First-principles data

compound  symmetry  method  result
tetragonal Ca2AgGe2  P4/mbm  r²SCAN  ρλ along the worst axis 31.0 ×10⁻¹⁶ Ω m²
orthorhombic MnFeSb  Pnma  r²SCAN  mean Bader atomic volume of manganese 13.8 Å3; mean Bader atomic volume of iron 13.1 Å3; mean Bader atomic volume of antimony 26.4 Å3